Relaxed structures from a DFT study of a neutral Cd atom on Ga's site in clean GaAs(001)-β2(2×4)

They can include metastable forms and reference structures, such as a clean host or a free molecule. Learned potentials proposed many of the starting structures, and made any amorphous part.

A slab (As88CdGa75H24, net moment 1 μB), relaxed in r2SCAN+rVV10 with the first 56 atoms held:
188
Lattice="15.9741 0 0 0 15.9741 0 0 0 27.5" pbc="T T F"
H 0.833 0 6
H 3.16 0 6
H 7.154 0 6
H 8.82 0 6
H 11.147 0 6
H 15.141 0 6
H 3.16 3.994 6
H 4.827 3.994 6
H 7.154 3.994 6
H 11.147 3.994 6
H 12.814 3.994 6
H 15.141 3.994 6
H 0.833 7.987 6
H 3.16 7.987 6
H 7.154 7.987 6
H 8.82 7.987 6
H 11.147 7.987 6
H 15.141 7.987 6
H 3.16 11.981 6
H 4.827 11.981 6
H 7.154 11.981 6
H 11.147 11.981 6
H 12.814 11.981 6
H 15.141 11.981 6
As 1.997 0 6.994
As 5.99 0 6.994
As 9.984 0 6.994
As 13.977 0 6.994
As 1.997 3.994 6.994
As 5.99 3.994 6.994
As 9.984 3.994 6.994
As 13.977 3.994 6.994
As 1.997 7.987 6.994
As 5.99 7.987 6.994
As 9.984 7.987 6.994
As 13.977 7.987 6.994
As 1.997 11.981 6.994
As 5.99 11.981 6.994
As 9.984 11.981 6.994
As 13.977 11.981 6.994
Ga 1.997 1.997 8.406
Ga 5.99 1.997 8.406
Ga 9.984 1.997 8.406
Ga 13.977 1.997 8.406
Ga 1.997 5.99 8.406
Ga 5.99 5.99 8.406
Ga 9.984 5.99 8.406
Ga 13.977 5.99 8.406
Ga 1.997 9.984 8.406
Ga 5.99 9.984 8.406
Ga 9.984 9.984 8.406
Ga 13.977 9.984 8.406
Ga 1.997 13.977 8.406
Ga 5.99 13.977 8.406
Ga 9.984 13.977 8.406
Ga 13.977 13.977 8.406
As 0.02 2.022 9.821
As 4.008 1.96 9.829
As 8.013 2.025 9.829
As 12 1.956 9.822
As 0.019 5.965 9.81
As 4.015 6.032 9.807
As 8.004 5.959 9.807
As 11.999 6.037 9.81
As 4.007 9.942 9.827
As 12.001 9.939 9.822
As 0.019 10.004 9.821
As 8.013 10.008 9.828
As 8.003 13.949 9.806
As 0.019 13.955 9.81
As 4.015 14.02 9.807
As 12.001 14.024 9.81
Ga 0.098 4.003 11.245
Ga 4.035 4.012 11.19
Ga 12.035 4.005 11.178
Ga 0.047 7.976 11.225
Ga 8.047 7.969 11.216
Ga 0.095 11.982 11.238
Ga 4.034 11.993 11.182
Ga 8.098 11.992 11.249
Ga 12.037 11.986 11.172
Ga 0.044 15.97 11.222
Ga 8.047 15.96 11.215
Ga 8.099 4.009 11.256
Ga 4.09 7.971 11.281
Ga 12.087 7.979 11.289
Ga 4.089 15.963 11.278
Ga 12.09 15.971 11.284
As 2.074 4.029 12.647
As 6.051 3.996 12.592
As 10.09 4.029 12.648
As 14.037 4.018 12.591
As 2.073 12.008 12.639
As 6.051 11.983 12.582
As 10.09 12.01 12.638
As 14.038 12.004 12.585
As 2.053 15.939 12.646
As 10.051 15.939 12.646
As 6.082 0 12.675
As 2.058 7.949 12.655
As 10.046 7.949 12.656
As 6.082 7.979 12.679
As 14.069 7.968 12.702
As 14.068 15.969 12.702
Ga 2.089 2.006 13.989
Ga 6.062 2.031 14.044
Ga 10.036 2.006 13.988
Ga 14.049 2.057 14.034
Ga 2.097 9.991 13.995
Ga 6.063 10.017 14.033
Ga 10.028 9.994 13.994
Ga 14.05 10.035 14.018
Ga 6.063 13.943 14.034
Ga 14.05 5.941 14.106
Ga 2.01 5.974 14.148
Ga 6.063 5.953 14.053
Ga 10.117 5.974 14.148
Ga 14.05 13.937 14.088
Ga 1.999 13.958 14.124
Ga 10.126 13.957 14.125
As 4.055 2.039 15.426
As 8.07 2.05 15.426
As 12.006 2.046 15.379
As 0.119 2.061 15.378
As 0.116 10.039 15.366
As 4.075 10.03 15.437
As 8.053 10.043 15.435
As 12.011 10.025 15.365
As 4.059 13.919 15.44
As 8.066 13.91 15.441
As 4.07 5.928 15.475
As 8.057 5.92 15.475
As 0.005 5.96 15.616
As 12.122 5.965 15.616
As 0.001 13.954 15.597
As 12.125 13.959 15.598
Ga 4.048 15.97 16.734
Ga 8.078 15.971 16.724
Ga 12.295 0.128 16.834
Ga 15.807 0.132 16.823
Ga 4.076 7.986 16.771
Ga 8.057 7.99 16.756
Ga 12.295 8.116 16.837
Ga 15.812 8.119 16.828
Ga 12.2 3.879 16.998
Ga 15.901 3.882 17.007
Ga 4.119 3.96 16.971
Ga 8.006 3.962 16.978
Ga 12.217 11.869 16.96
Ga 15.886 11.872 16.969
Ga 4.122 11.978 16.954
Ga 8.005 11.978 16.963
As 1.965 0.034 18.089
As 10.157 0.035 18.087
As 1.976 8.021 18.085
As 6.071 8.029 18.128
As 10.152 8.024 18.081
As 6.066 15.912 18.053
As 14.055 0.71 18.438
As 2.09 4.013 18.428
As 10.039 4.012 18.429
As 14.056 8.708 18.437
As 2.07 11.997 18.369
As 10.062 11.998 18.371
As 14.048 3.235 18.505
As 6.06 3.884 18.476
As 14.049 11.234 18.486
As 6.061 11.954 18.511
Ga 9.478 9.885 19.449
Ga 2.656 14.132 19.428
Ga 9.471 14.133 19.43
Ga 2.681 1.871 19.478
Ga 9.445 1.871 19.479
Ga 2.623 6.179 19.51
Ga 9.5 6.18 19.499
Ga 2.649 9.884 19.45
Ga 6.063 1.716 19.687
Ga 6.064 14.153 19.72
Ga 6.057 9.785 19.82
Cd 6.031 6.056 19.971
As 4.145 1.222 21.243
As 7.982 1.222 21.244
As 4.116 14.693 21.224
As 8.011 14.692 21.226
As 8.175 6.869 21.346
As 4.054 9.335 21.285
As 8.068 9.336 21.28
As 3.916 6.864 21.376

A slab (As88CdGa75H24, net moment 1 μB), relaxed in r2SCAN+rVV10 with the first 56 atoms held:
188
Lattice="15.9741 0 0 0 15.9741 0 0 0 27.5" pbc="T T F"
H 0.833 0 6
H 3.16 0 6
H 7.154 0 6
H 8.82 0 6
H 11.147 0 6
H 15.141 0 6
H 3.16 3.994 6
H 4.827 3.994 6
H 7.154 3.994 6
H 11.147 3.994 6
H 12.814 3.994 6
H 15.141 3.994 6
H 0.833 7.987 6
H 3.16 7.987 6
H 7.154 7.987 6
H 8.82 7.987 6
H 11.147 7.987 6
H 15.141 7.987 6
H 3.16 11.981 6
H 4.827 11.981 6
H 7.154 11.981 6
H 11.147 11.981 6
H 12.814 11.981 6
H 15.141 11.981 6
As 1.997 0 6.994
As 5.99 0 6.994
As 9.984 0 6.994
As 13.977 0 6.994
As 1.997 3.994 6.994
As 5.99 3.994 6.994
As 9.984 3.994 6.994
As 13.977 3.994 6.994
As 1.997 7.987 6.994
As 5.99 7.987 6.994
As 9.984 7.987 6.994
As 13.977 7.987 6.994
As 1.997 11.981 6.994
As 5.99 11.981 6.994
As 9.984 11.981 6.994
As 13.977 11.981 6.994
Ga 1.997 1.997 8.406
Ga 5.99 1.997 8.406
Ga 9.984 1.997 8.406
Ga 13.977 1.997 8.406
Ga 1.997 5.99 8.406
Ga 5.99 5.99 8.406
Ga 9.984 5.99 8.406
Ga 13.977 5.99 8.406
Ga 1.997 9.984 8.406
Ga 5.99 9.984 8.406
Ga 9.984 9.984 8.406
Ga 13.977 9.984 8.406
Ga 1.997 13.977 8.406
Ga 5.99 13.977 8.406
Ga 9.984 13.977 8.406
Ga 13.977 13.977 8.406
As 0.019 2.017 9.822
As 4.008 1.957 9.828
As 8.013 2.021 9.827
As 12.002 1.953 9.822
As 0.019 5.967 9.811
As 4.015 6.034 9.807
As 8.004 5.962 9.807
As 11.999 6.038 9.811
As 4.007 9.944 9.828
As 12.001 9.939 9.822
As 0.019 10.006 9.821
As 8.013 10.011 9.828
As 0.02 13.95 9.81
As 8.004 13.946 9.807
As 4.015 14.016 9.808
As 11.999 14.02 9.811
Ga 0.094 4.002 11.239
Ga 4.034 4.011 11.184
Ga 8.098 4.008 11.249
Ga 12.037 4.004 11.173
Ga 0.047 7.981 11.226
Ga 8.047 7.973 11.216
Ga 0.098 11.981 11.244
Ga 4.035 11.993 11.19
Ga 12.035 11.983 11.178
Ga 0.044 15.963 11.222
Ga 8.047 15.956 11.215
Ga 4.089 7.975 11.281
Ga 12.088 7.983 11.289
Ga 8.098 11.991 11.255
Ga 4.088 15.958 11.278
Ga 12.09 15.966 11.284
As 2.073 4.031 12.641
As 6.051 3.99 12.583
As 10.09 4.028 12.639
As 14.037 4.007 12.586
As 2.073 12.011 12.647
As 6.051 11.977 12.591
As 10.09 12.009 12.646
As 14.038 11.992 12.59
As 2.052 15.943 12.646
As 10.051 15.941 12.647
As 2.058 7.958 12.656
As 6.082 7.987 12.678
As 10.047 7.956 12.656
As 14.069 7.968 12.703
As 14.068 15.942 12.702
As 6.081 15.966 12.674
Ga 2.091 2.013 13.986
Ga 6.061 2.025 14.035
Ga 10.032 2.012 13.986
Ga 14.048 2.034 14.016
Ga 6.064 5.953 14.033
Ga 2.101 9.998 14.008
Ga 10.024 9.996 14.007
Ga 14.05 10.029 14.034
Ga 6.062 13.938 14.043
Ga 14.051 5.936 14.093
Ga 2.003 5.98 14.137
Ga 10.123 5.976 14.134
Ga 6.062 10.016 14.051
Ga 14.049 13.912 14.106
Ga 1.995 13.965 14.127
Ga 10.128 13.962 14.128
As 0.113 2.035 15.362
As 4.061 2.048 15.424
As 12.01 2.018 15.363
As 8.062 2.057 15.425
As 0.118 10.03 15.38
As 12.008 10.013 15.381
As 4.051 13.93 15.441
As 8.072 13.917 15.443
As 4.073 5.938 15.453
As 8.056 5.924 15.45
As 4.072 10.041 15.456
As 8.054 10.047 15.456
As 0.003 5.95 15.605
As 12.125 5.953 15.603
As 0.005 13.929 15.614
As 12.119 13.932 15.614
Ga 4.046 0.006 16.735
Ga 8.077 0.004 16.725
Ga 12.293 0.108 16.834
Ga 15.807 0.113 16.822
Ga 4.08 7.994 16.769
Ga 8.061 7.985 16.752
Ga 12.298 8.096 16.84
Ga 15.815 8.103 16.832
Ga 12.214 3.855 16.961
Ga 15.887 3.86 16.971
Ga 4.122 3.981 16.954
Ga 8.002 3.982 16.964
Ga 12.198 11.842 16.999
Ga 15.903 11.847 17.009
Ga 4.117 12.002 16.969
Ga 8.003 11.996 16.978
As 6.064 0.063 18.053
As 1.981 7.982 18.084
As 6.077 7.952 18.124
As 10.153 7.976 18.081
As 1.963 15.967 18.09
As 10.157 15.963 18.089
As 14.053 0.702 18.433
As 10.059 3.946 18.372
As 2.071 3.95 18.37
As 14.057 8.684 18.443
As 2.091 11.932 18.429
As 10.035 11.932 18.43
As 14.047 3.228 18.487
As 6.058 3.995 18.51
As 14.048 11.21 18.508
As 6.057 12.06 18.476
Ga 2.63 6.088 19.421
Ga 9.496 6.084 19.417
Ga 2.66 14.097 19.448
Ga 9.46 14.095 19.45
Ga 2.673 1.837 19.459
Ga 9.451 1.834 19.46
Ga 2.644 9.79 19.545
Ga 9.47 9.785 19.526
Ga 6.061 1.803 19.739
Ga 6.059 14.239 19.668
Ga 6.049 6.176 19.798
Cd 5.996 9.9 19.995
As 8.068 6.606 21.25
As 4.134 14.718 21.219
As 7.985 14.718 21.22
As 4.122 1.248 21.25
As 8.001 1.248 21.251
As 4.044 6.607 21.263
As 3.902 9.077 21.42
As 8.147 9.068 21.363

A slab (As88CdGa75H24, net moment 1 μB), relaxed in r2SCAN+rVV10 with the first 56 atoms held:
188
Lattice="15.9741 0 0 0 15.9741 0 0 0 27.5" pbc="T T F"
H 0.833 0 6
H 3.16 0 6
H 7.154 0 6
H 8.82 0 6
H 11.147 0 6
H 15.141 0 6
H 3.16 3.994 6
H 4.827 3.994 6
H 7.154 3.994 6
H 11.147 3.994 6
H 12.814 3.994 6
H 15.141 3.994 6
H 0.833 7.987 6
H 3.16 7.987 6
H 7.154 7.987 6
H 8.82 7.987 6
H 11.147 7.987 6
H 15.141 7.987 6
H 3.16 11.981 6
H 4.827 11.981 6
H 7.154 11.981 6
H 11.147 11.981 6
H 12.814 11.981 6
H 15.141 11.981 6
As 1.997 0 6.994
As 5.99 0 6.994
As 9.984 0 6.994
As 13.977 0 6.994
As 1.997 3.994 6.994
As 5.99 3.994 6.994
As 9.984 3.994 6.994
As 13.977 3.994 6.994
As 1.997 7.987 6.994
As 5.99 7.987 6.994
As 9.984 7.987 6.994
As 13.977 7.987 6.994
As 1.997 11.981 6.994
As 5.99 11.981 6.994
As 9.984 11.981 6.994
As 13.977 11.981 6.994
Ga 1.997 1.997 8.406
Ga 5.99 1.997 8.406
Ga 9.984 1.997 8.406
Ga 13.977 1.997 8.406
Ga 1.997 5.99 8.406
Ga 5.99 5.99 8.406
Ga 9.984 5.99 8.406
Ga 13.977 5.99 8.406
Ga 1.997 9.984 8.406
Ga 5.99 9.984 8.406
Ga 9.984 9.984 8.406
Ga 13.977 9.984 8.406
Ga 1.997 13.977 8.406
Ga 5.99 13.977 8.406
Ga 9.984 13.977 8.406
Ga 13.977 13.977 8.406
As 0.019 2.026 9.822
As 4.009 1.962 9.83
As 8.014 2.027 9.83
As 12 1.955 9.823
As 0.02 5.964 9.811
As 4.016 6.033 9.809
As 8.004 5.959 9.809
As 11.999 6.035 9.812
As 4.008 9.941 9.829
As 12 9.937 9.823
As 0.02 10.003 9.822
As 8.013 10.008 9.83
As 8.004 13.947 9.807
As 0.021 13.951 9.808
As 4.015 14.02 9.807
As 11.998 14.023 9.811
Ga 0.099 4.003 11.246
Ga 4.043 4.013 11.191
Ga 12.035 4.002 11.179
Ga 0.047 7.975 11.225
Ga 8.049 7.969 11.219
Ga 0.099 11.983 11.235
Ga 4.034 11.994 11.181
Ga 8.099 11.992 11.25
Ga 12.033 11.985 11.171
Ga 0.054 15.969 11.213
Ga 8.048 15.96 11.212
Ga 8.104 4.009 11.258
Ga 4.095 7.971 11.284
Ga 12.086 7.979 11.29
Ga 4.093 15.963 11.276
Ga 12.088 15.969 11.284
As 2.078 4.032 12.645
As 6.059 4 12.598
As 14.037 4.016 12.592
As 2.073 12.017 12.639
As 6.05 11.979 12.583
As 10.089 12.01 12.643
As 14.039 11.995 12.577
As 2.061 15.952 12.649
As 6.083 0.001 12.674
As 10.093 4.03 12.655
As 10.047 7.948 12.662
As 2.059 7.953 12.655
As 6.088 7.979 12.687
As 14.067 7.961 12.704
As 10.047 15.942 12.651
As 14.077 15.949 12.685
Ga 2.107 2.02 13.998
Ga 6.07 2.03 14.043
Ga 10.03 2.009 13.998
Ga 14.063 2.034 14.004
Ga 2.089 10.001 13.988
Ga 6.062 10.018 14.039
Ga 10.022 9.995 13.998
Ga 14.044 10.029 14.014
Ga 6.06 13.942 14.028
Ga 14.035 5.938 14.114
Ga 2.006 5.975 14.139
Ga 6.083 5.954 14.064
Ga 14.055 13.922 14.08
Ga 2 13.969 14.12
Ga 10.124 13.959 14.127
Ga 10.129 5.972 14.156
As 12.03 2.001 15.346
As 0.123 2.046 15.364
As 4.078 2.066 15.449
As 8.06 2.059 15.446
As 0.109 10.039 15.364
As 4.061 10.043 15.431
As 8.051 10.035 15.447
As 12.007 10.016 15.365
As 4.059 13.945 15.439
As 8.057 13.911 15.442
As 4.071 5.943 15.464
As 8.078 5.924 15.497
As 0.002 5.954 15.608
As 12.117 5.955 15.644
As 0.004 13.946 15.596
As 12.132 13.937 15.589
Ga 4.057 0.016 16.746
Ga 4.049 8.001 16.744
Ga 8.075 15.969 16.727
Ga 12.314 0.1 16.822
Ga 15.809 0.123 16.817
Ga 8.099 7.992 16.78
Ga 15.79 8.114 16.811
Ga 12.262 8.123 16.866
Ga 4.096 11.998 16.935
Ga 12.225 3.813 16.961
Ga 15.899 3.867 16.981
Ga 4.148 4.007 16.985
Ga 8.062 3.973 17.01
Ga 12.215 11.855 16.963
Ga 15.879 11.868 16.973
Ga 8.006 11.978 16.961
As 1.967 0.031 18.092
As 6.07 0.028 18.079
As 1.949 8.017 18.075
As 6.057 8.035 18.092
As 10.144 8.061 18.143
As 10.17 15.9 18.064
As 14.062 0.695 18.436
As 10.122 3.803 18.374
As 2.088 3.988 18.395
As 14.053 8.704 18.437
As 2.063 11.993 18.383
As 10.053 11.98 18.392
As 14.065 3.221 18.49
As 14.044 11.228 18.494
As 6.034 12.014 18.48
As 6.097 4.023 18.556
Ga 9.487 1.74 19.441
Ga 2.614 6.148 19.435
Ga 2.655 14.134 19.44
Ga 9.45 14.086 19.441
Ga 2.685 1.866 19.475
Ga 2.632 9.866 19.453
Ga 9.436 9.902 19.481
Cd 9.706 5.976 19.616
Ga 5.979 9.84 19.727
Ga 6.05 14.207 19.721
Ga 6.079 1.792 19.761
Ga 5.986 6.266 19.774
As 8.032 1.214 21.247
As 7.92 6.99 21.181
As 4.111 14.716 21.238
As 7.999 14.683 21.236
As 4.129 1.248 21.265
As 4.028 6.763 21.253
As 4.056 9.269 21.259
As 7.913 9.436 21.264

A slab (As88CdGa75H24, net moment 1 μB), relaxed in r2SCAN+rVV10 with the first 56 atoms held:
188
Lattice="15.9741 0 0 0 15.9741 0 0 0 27.5" pbc="T T F"
H 0.833 0 6
H 3.16 0 6
H 7.154 0 6
H 8.82 0 6
H 11.147 0 6
H 15.141 0 6
H 3.16 3.994 6
H 4.827 3.994 6
H 7.154 3.994 6
H 11.147 3.994 6
H 12.814 3.994 6
H 15.141 3.994 6
H 0.833 7.987 6
H 3.16 7.987 6
H 7.154 7.987 6
H 8.82 7.987 6
H 11.147 7.987 6
H 15.141 7.987 6
H 3.16 11.981 6
H 4.827 11.981 6
H 7.154 11.981 6
H 11.147 11.981 6
H 12.814 11.981 6
H 15.141 11.981 6
As 1.997 0 6.994
As 5.99 0 6.994
As 9.984 0 6.994
As 13.977 0 6.994
As 1.997 3.994 6.994
As 5.99 3.994 6.994
As 9.984 3.994 6.994
As 13.977 3.994 6.994
As 1.997 7.987 6.994
As 5.99 7.987 6.994
As 9.984 7.987 6.994
As 13.977 7.987 6.994
As 1.997 11.981 6.994
As 5.99 11.981 6.994
As 9.984 11.981 6.994
As 13.977 11.981 6.994
Ga 1.997 1.997 8.406
Ga 5.99 1.997 8.406
Ga 9.984 1.997 8.406
Ga 13.977 1.997 8.406
Ga 1.997 5.99 8.406
Ga 5.99 5.99 8.406
Ga 9.984 5.99 8.406
Ga 13.977 5.99 8.406
Ga 1.997 9.984 8.406
Ga 5.99 9.984 8.406
Ga 9.984 9.984 8.406
Ga 13.977 9.984 8.406
Ga 1.997 13.977 8.406
Ga 5.99 13.977 8.406
Ga 9.984 13.977 8.406
Ga 13.977 13.977 8.406
As 0.021 2.021 9.819
As 4.008 1.955 9.828
As 8.013 2.024 9.828
As 12 1.954 9.822
As 0.02 5.968 9.811
As 4.016 6.035 9.809
As 8.004 5.962 9.809
As 11.999 6.039 9.812
As 4.008 9.943 9.829
As 12 9.941 9.823
As 0.02 10.007 9.822
As 8.013 10.011 9.83
As 0.02 13.946 9.811
As 8.004 13.943 9.809
As 4.016 14.015 9.809
As 11.999 14.021 9.812
Ga 0.1 4.002 11.236
Ga 4.035 4.01 11.182
Ga 8.1 4.008 11.25
Ga 12.034 4.004 11.172
Ga 0.047 7.983 11.225
Ga 8.05 7.973 11.219
Ga 0.099 11.981 11.245
Ga 4.042 11.991 11.191
Ga 12.035 11.986 11.178
Ga 0.055 15.964 11.213
Ga 8.048 15.957 11.211
Ga 4.096 7.976 11.284
Ga 12.086 7.983 11.289
Ga 8.104 11.991 11.257
Ga 4.092 15.957 11.277
Ga 12.088 15.968 11.283
As 2.073 4.022 12.64
As 6.05 3.994 12.584
As 10.089 4.03 12.643
As 14.04 4.018 12.579
As 2.078 12.008 12.646
As 6.058 11.973 12.598
As 14.037 11.995 12.592
As 2.059 7.954 12.654
As 6.088 7.988 12.688
As 10.049 7.959 12.662
As 14.068 7.975 12.704
As 10.093 12.009 12.652
As 2.061 15.929 12.652
As 10.047 15.941 12.65
As 6.084 15.964 12.675
As 14.078 15.963 12.685
Ga 2.092 2.002 13.983
Ga 6.06 2.027 14.028
Ga 10.03 2.012 13.987
Ga 14.056 2.049 14.007
Ga 6.063 5.951 14.039
Ga 2.1 9.995 14
Ga 10.035 9.999 14.014
Ga 14.035 10.032 14.039
Ga 6.071 13.937 14.044
Ga 14.044 5.942 14.09
Ga 1.996 5.97 14.127
Ga 10.119 5.975 14.138
Ga 6.082 10.016 14.065
Ga 2.013 13.949 14.139
Ga 14.065 13.939 14.076
Ga 10.124 13.962 14.133
As 0.117 2.041 15.364
As 4.062 2.023 15.425
As 12.019 2.044 15.352
As 8.054 2.057 15.426
As 4.059 5.923 15.446
As 0.115 10.031 15.371
As 4.074 10.024 15.449
As 12.002 10.026 15.407
As 8.057 5.934 15.463
As 8.077 10.046 15.48
As 4.076 13.901 15.465
As 8.065 13.908 15.461
As 12.12 5.966 15.606
As 15.97 5.951 15.601
As 0.008 13.94 15.602
As 12.144 13.975 15.576
Ga 8.073 0.006 16.725
Ga 4.047 7.973 16.745
Ga 4.056 15.959 16.747
Ga 12.309 0.137 16.813
Ga 15.807 0.119 16.821
Ga 8.098 7.986 16.779
Ga 15.785 8.106 16.817
Ga 4.097 3.963 16.935
Ga 12.261 8.099 16.873
Ga 12.217 3.869 16.964
Ga 15.881 3.866 16.973
Ga 8.007 3.984 16.96
Ga 12.234 11.912 16.962
Ga 15.897 11.858 16.981
Ga 4.15 11.954 16.986
Ga 8.07 11.987 17.013
As 10.167 0.099 18.06
As 6.056 7.941 18.09
As 10.143 7.948 18.147
As 1.948 7.984 18.077
As 6.069 15.948 18.079
As 1.965 15.969 18.093
As 14.055 0.709 18.433
As 2.066 3.954 18.384
As 10.054 3.965 18.39
As 14.05 8.705 18.443
As 2.089 11.958 18.396
As 10.135 12.142 18.375
As 14.046 3.234 18.492
As 6.036 3.938 18.478
As 14.055 11.234 18.491
As 6.101 11.928 18.555
Ga 2.615 6.104 19.425
Ga 9.461 6.069 19.45
Ga 2.67 14.102 19.446
Ga 9.511 14.227 19.41
Ga 2.675 1.835 19.469
Ga 9.433 1.882 19.469
Ga 2.635 9.82 19.467
Ga 6.053 1.752 19.737
Ga 5.983 6.119 19.707
Cd 9.703 10.004 19.669
Ga 6.083 14.165 19.742
Ga 5.99 9.691 19.788
As 7.926 6.507 21.235
As 4.054 6.672 21.235
As 7.918 8.953 21.2
As 4.125 14.695 21.24
As 8.045 14.727 21.221
As 4.121 1.227 21.262
As 7.995 1.257 21.258
As 4.042 9.179 21.278

A slab (As88CdGa75H24, net moment 1 μB), relaxed in r2SCAN+rVV10 with the first 56 atoms held:
188
Lattice="15.9741 0 0 0 15.9741 0 0 0 27.5" pbc="T T F"
H 0.833 0 6
H 3.16 0 6
H 7.154 0 6
H 8.82 0 6
H 11.147 0 6
H 15.141 0 6
H 3.16 3.994 6
H 4.827 3.994 6
H 7.154 3.994 6
H 11.147 3.994 6
H 12.814 3.994 6
H 15.141 3.994 6
H 0.833 7.987 6
H 3.16 7.987 6
H 7.154 7.987 6
H 8.82 7.987 6
H 11.147 7.987 6
H 15.141 7.987 6
H 3.16 11.981 6
H 4.827 11.981 6
H 7.154 11.981 6
H 11.147 11.981 6
H 12.814 11.981 6
H 15.141 11.981 6
As 1.997 0 6.994
As 5.99 0 6.994
As 9.984 0 6.994
As 13.977 0 6.994
As 1.997 3.994 6.994
As 5.99 3.994 6.994
As 9.984 3.994 6.994
As 13.977 3.994 6.994
As 1.997 7.987 6.994
As 5.99 7.987 6.994
As 9.984 7.987 6.994
As 13.977 7.987 6.994
As 1.997 11.981 6.994
As 5.99 11.981 6.994
As 9.984 11.981 6.994
As 13.977 11.981 6.994
Ga 1.997 1.997 8.406
Ga 5.99 1.997 8.406
Ga 9.984 1.997 8.406
Ga 13.977 1.997 8.406
Ga 1.997 5.99 8.406
Ga 5.99 5.99 8.406
Ga 9.984 5.99 8.406
Ga 13.977 5.99 8.406
Ga 1.997 9.984 8.406
Ga 5.99 9.984 8.406
Ga 9.984 9.984 8.406
Ga 13.977 9.984 8.406
Ga 1.997 13.977 8.406
Ga 5.99 13.977 8.406
Ga 9.984 13.977 8.406
Ga 13.977 13.977 8.406
As 0.018 2.016 9.821
As 4.007 1.962 9.825
As 8.012 2.019 9.827
As 12.001 1.953 9.816
As 0.018 5.97 9.81
As 4.015 6.031 9.806
As 8.003 5.966 9.807
As 11.999 6.037 9.81
As 4.008 9.945 9.826
As 12 9.94 9.821
As 0.018 10.004 9.82
As 8.012 10.005 9.828
As 0.019 13.956 9.81
As 4.015 14.017 9.804
As 8.003 13.952 9.806
As 12.001 14.027 9.806
Ga 0.083 4.001 11.24
Ga 4.03 4.011 11.189
Ga 12.034 3.998 11.169
Ga 0.04 7.981 11.232
Ga 8.044 7.971 11.231
Ga 0.085 11.984 11.241
Ga 4.034 11.996 11.185
Ga 12.036 11.992 11.168
Ga 0.037 15.967 11.231
Ga 8.039 15.958 11.223
Ga 8.087 4.008 11.252
Ga 4.089 7.973 11.287
Ga 12.071 7.982 11.295
Ga 8.088 11.991 11.253
Ga 4.077 15.962 11.276
Ga 12.077 15.969 11.288
As 2.064 4.028 12.634
As 6.042 3.994 12.585
As 10.09 4.017 12.624
As 14.028 4.015 12.588
As 2.068 12.018 12.629
As 6.043 11.976 12.585
As 10.093 12.022 12.624
As 14.028 11.997 12.588
As 2.053 7.955 12.651
As 6.079 7.982 12.688
As 10.039 7.955 12.67
As 14.057 7.97 12.702
As 2.049 15.945 12.65
As 10.04 15.942 12.655
As 6.068 15.97 12.673
As 14.056 15.958 12.702
Ga 2.083 2.017 13.993
Ga 6.049 2.03 14.041
Ga 10.013 2.015 13.997
Ga 14.032 2.049 14.028
Ga 2.099 10.006 13.987
Ga 10.009 10.019 14.001
Ga 14.03 10.031 14.036
Ga 6.052 13.936 14.04
Ga 6.077 5.948 14.061
Ga 14.033 5.941 14.105
Ga 1.999 5.972 14.134
Ga 10.099 5.951 14.141
Ga 6.076 10.018 14.061
Ga 14.034 13.924 14.098
Ga 1.994 13.96 14.128
Ga 10.109 13.955 14.136
As 4.051 2.049 15.434
As 8.043 2.041 15.437
As 11.992 2.039 15.376
As 0.102 2.054 15.367
As 8.064 5.869 15.445
As 0.116 10.049 15.352
As 4.061 10.025 15.434
As 11.991 10.008 15.388
As 8.064 10.09 15.427
As 4.051 13.917 15.449
As 4.058 5.939 15.451
As 8.048 13.921 15.454
As 12.107 5.963 15.615
As 15.97 5.959 15.599
As 12.108 13.94 15.609
As 15.968 13.949 15.595
Ga 4.039 0 16.738
Ga 8.06 15.972 16.735
Ga 12.275 0.117 16.832
Ga 15.796 0.128 16.818
Ga 4.04 7.986 16.768
Ga 15.835 8.125 16.805
Cd 8.28 7.986 16.927
Ga 12.346 8.101 16.861
Ga 12.182 3.874 16.993
Ga 15.88 3.878 16.988
Ga 4.104 3.993 16.962
Ga 7.987 3.974 16.969
Ga 12.185 11.847 16.993
Ga 15.893 11.869 16.976
Ga 4.109 11.964 16.959
Ga 7.991 11.978 16.967
As 1.95 0.012 18.084
As 10.143 0.006 18.093
As 1.954 7.994 18.087
As 5.995 7.984 18.113
As 6.047 15.972 18.072
As 14.04 0.706 18.429
As 2.06 3.981 18.394
As 10.023 3.981 18.409
As 10.459 7.982 18.416
As 14.12 8.718 18.425
As 10.027 11.949 18.409
As 2.067 11.961 18.39
As 14.034 3.232 18.493
As 6.033 3.997 18.517
As 14.056 11.237 18.484
As 6.037 11.946 18.515
Ga 2.637 14.11 19.434
Ga 9.447 14.101 19.437
Ga 2.655 1.854 19.466
Ga 9.427 1.851 19.466
Ga 2.6 6.131 19.471
Ga 9.449 6.123 19.5
Ga 2.617 9.83 19.494
Ga 9.447 9.822 19.527
Ga 6.035 1.781 19.732
Ga 6.035 14.17 19.713
Ga 5.948 6.225 19.766
Ga 5.947 9.728 19.782
As 7.974 1.231 21.248
As 7.915 6.714 21.241
As 4.092 14.702 21.227
As 7.982 14.698 21.223
As 4.1 1.234 21.253
As 3.992 6.718 21.309
As 3.997 9.221 21.329
As 7.91 9.221 21.257
